Q: What does r2SCAN+rVV10 give for Ba2Te3O8 (space group C2/c)?
A: The 2p orbital population per O atom (occupied states) is 5.1 and the occupied O 2p band center relative to the valence band maximum is -1.87 eV.

Task: estimate the r2SCAN result for Ru4CrNb5 (space group P4/mmm).
Answer: formation enthalpy -0.20 eV/atom

Task: estimate the r2SCAN result for Ga3Am(BO3)4 (space group C2).
Answer: formation enthalpy -2.51 eV/atom

Task: estimate the r2SCAN+rVV10 result for C14H20O4 (space group P-1).
Answer: second-order elastic constant C11 33.6 GPa, second-order elastic constant C12 10.3 GPa, second-order elastic constant C13 5.3 GPa, second-order elastic constant C22 28.4 GPa, second-order elastic constant C23 6.9 GPa and second-order elastic constant C33 48.3 GPa

Task: estimate the r2SCAN+rVV10 result for Sr8AsP3I4 (space group R-3m).
Answer: mean net atomic charge of Sr from Bader analysis 1.45 e, mean net atomic charge of As from Bader analysis -2.02 e, mean net atomic charge of P from Bader analysis -2.05 e and mean net atomic charge of I from Bader analysis -0.85 e

Task: estimate the r2SCAN+U result for NiZnMg30O32 (space group P4/mmm).
Answer: magnitude of CQ(Ni) 0.407 MHz and maximum nickel nuclear quadrupole resonance (NQR) frequency 0.203 MHz

Q: What does r2SCAN+U give for chromium jarosite (KCr3S2O14H6)?
A: The B/G is 1.32, the speed of longitudinal sound waves is 6.08 km s⁻¹, the vt is 3.73 km s⁻¹, the average elastic wave velocity vm is 4.12 km s⁻¹, the Debye temperature is 569 K and the glass limit of κ_lat is 1.6 W/(m K).

Task: estimate the r2SCAN+rVV10 result for C7H7NO5S (space group P-1).
Answer: electron effective mass at 14° from the normal to the ac plane 3.0 m_0 and effective mass of electrons at an angle of 12° to the crystallographic a axis 9.0 m_0

Task: estimate the r2SCAN result for ScTaNi2Sn2 (space group R3m).
Answer: mean net atomic charge of Sc from Bader analysis 1.54 e, mean net atomic charge of Ta from Bader analysis 1.22 e, mean net atomic charge of Ni from Bader analysis -1.10 e and mean net atomic charge of Sn from Bader analysis -0.28 e

Task: estimate the r2SCAN result for Pd8Al2Bi (space group Cm).
Answer: magnitude of CQ(Bi) 79.8 MHz and maximum bismuth nuclear quadrupole resonance (NQR) frequency 12.6 MHz

Q: What does r2SCAN give for Mg2Ag3Zn3 (space group Pmmm)?
A: The shear modulus of elasticity is 27.6 GPa, the Young modulus is 74.5 GPa, the Poisson's ratio (μ) is 0.35, the density is 7.20 g/cc, the modulus of hydrostatic compression is 81.1 GPa and the universal anisotropy is 6.5.

Q: What does r2SCAN give for CuMgP (space group Pnma)?
A: The mean net atomic charge of Mg from Bader analysis is 1.66 e, the mean net atomic charge of Cu from Bader analysis is 0.04 e and the mean net atomic charge of P from Bader analysis is -1.71 e.